Computed values

crystal, space group, theory, total magnetic moment per atom [μ_B/atom]
Ba₄PdIn₂O₈, I4/mmm, r²SCAN, 0.00
Ni₉Zn₂Ga₆Al, P1, r²SCAN, 0.00